- TiLaOx glass (Ti:La = 88:12): r²SCAN+rVV10 (remark: a learned potential made the glass; this method failed its lab check; its conductivities tend to be low) Allen-Feldman thermal conductivity (100 K) 0.481 W/(m K), Allen-Feldman thermal conductivity (150 K) 0.705 W/(m K), Allen-Feldman thermal conductivity (200 K) 0.869 W/(m K), Allen-Feldman thermal conductivity (250 K) 0.986 W/(m K), Allen-Feldman thermal conductivity (400 K) 1.18 W/(m K), Allen-Feldman thermal conductivity (500 K) 1.24 W/(m K)
- amorphous Sn56Al39In5 oxide: r²SCAN+rVV10 (remark: a learned potential made the glass) harmonic heat capacity (500 K) 0.543 J/(g K), harmonic heat capacity (600 K) 0.565 J/(g K)
- SiAlOx glass (Si:Al = 75:25): DFT-r2SCAN (remark: a learned potential made the glass) static dielectric constant 4.448
- Si0.484N0.516:H glass (38 at.% H, mass density 2.031 g cm⁻³): r²SCAN with HSE06's shift (remark: a learned potential made the glass; this method failed a lab check: refractive index) refractive index at 633 nm 1.831
- TaZrOx glass (Ta:Zr = 88:12): r²SCAN+rVV10 (remark: a learned potential made the glass; this method failed its lab check; its conductivities tend to be low) Allen-Feldman thermal conductivity (100 K) 0.364 W/(m K), Allen-Feldman thermal conductivity (150 K) 0.489 W/(m K), Allen-Feldman thermal conductivity (200 K) 0.579 W/(m K), Allen-Feldman thermal conductivity (250 K) 0.646 W/(m K), Allen-Feldman thermal conductivity (400 K) 0.761 W/(m K), Allen-Feldman thermal conductivity (500 K) 0.800 W/(m K)
- ZnHfSnInOx glass (Zn:Hf:Sn:In = 53:17:16:14): r²SCAN+rVV10 (remark: a learned potential made the glass) density 6.956 g/cm³, Young's modulus 121.974 GPa, mean coordination of the cations 5.158, mean bond length 2.062 Å, formation energy -2.102 eV/atom
- AlHfO glass (atomic ratio Al:Hf:O = 25:12.5:62.5), aluminum interstitial, site-to-site average: DFT-r2SCAN (remark: the same calculation in HSE06 failed its lab check; a learned potential made the glass) transition level above valence band (+3/+2) 3.55 eV, transition level above valence band (+2/+1) 3.30 eV, transition level above valence band (+3/+1) 3.43 eV
- SiH glass (mass density 1.691 g cm⁻³): r²SCAN with HSE06's shift (remark: a learned potential made the glass; this method failed a lab check: refractive index) refractive index at 633 nm 2.762
- Si-Ta-Y-O-N glass (cation ratio Si:Ta:Y = 74:19:7, N/(N+O) = 0.39): DFT-HSE06 (remark: a learned potential made the glass) theoretical gap with tail states 3.469 eV
- TaO glass (atomic ratio Ta:O = 28.6:71.4), gold replacing tantalum, site-to-site average: DFT-HSE06 (remark: this method failed its lab check; a learned potential made the glass; only 2 of 6 sites gave a value) effective correlation energy U (charge -1) -0.05 eV
- TaLaHfOx glass (Ta:La:Hf = 57:33:10): r²SCAN with HSE06's shift (remark: a learned potential made the glass) theoretical Tauc gap 5.076 eV, refractive index at 633 nm 2.055
- amorphous In90Si10 oxide: r²SCAN+rVV10 (remark: a learned potential made the glass) harmonic heat capacity (500 K) 0.436 J/(g K), harmonic heat capacity (600 K) 0.450 J/(g K)
- Ge–As–Te glass (27 at.% Ge, 43 at.% As and 30 at.% Te): r²SCAN+rVV10 (remark: a learned potential made the glass) mean Born charge (As) -0.13 e, mean Born charge (Ge) 1.70 e, mean Born charge (Te) -1.33 e
- amorphous Ge13Sb8Te79: r²SCAN+rVV10 (remark: a learned potential made the glass; this method failed its lab check; its conductivities tend to be low) Allen-Feldman thermal conductivity (600 K) 0.137 W/(m K)
- HfO glass (atomic ratio Hf:O = 33.3:66.7), carbon in an interstitial position, site-to-site average: DFT-r2SCAN (remark: the same calculation in HSE06 failed its lab check; a learned potential made the glass) transition level above valence band (+4/+3) 2.89 eV, transition level above valence band (+3/+2) 1.20 eV, transition level above valence band (+2/+1) 2.91 eV, transition level above valence band (+1/0) 2.89 eV, transition level above valence band (0/-1) 2.86 eV, transition level above valence band (-1/-2) 2.71 eV
- Si3N4 glass, gallium replacing silicon: DFT-HSE06 (remark: this method failed its lab check in oxides; a learned potential made the glass; the carrier often lies away from the defect) standard deviation over sites of the transition level above valence band (0/-1) 0.20 eV, standard deviation over sites of the transition level above valence band (-1/-2) 0.35 eV, standard deviation over sites of the transition level above valence band (-2/-3) 0.55 eV, standard deviation over sites of the transition level above valence band (-1/-3) 0.38 eV